First-principles data

When a Nb atom occupying a Ga lattice site in wurtzite GaN (charge +1, spin 1/2, about C1 symmetry, nucleus: Nb with 4 N at 1.98 to 2.05 Å, part of the defect and with the most spin) is calculated with PBEsol on HSE06 geometries (remark: not checked against measurements), the eQV_zz/h of the ⁹³Nb nucleus is -63.0 MHz.
We ran HSE06 on Nb on Hf's site next to Zr on Hf's site in monoclinic HfO2 in P21/c (charge 0, spin 1/2, about C1 symmetry, nucleus: Nb with 7 O at 2.00 to 2.26 Å, part of the defect and with the most spin) (remark: not checked against measurements) and found that its eQV_zz/h of the ⁹³Nb nucleus is 123 MHz and its quadrupolar asymmetry parameter η$_{Q}$ is 0.79.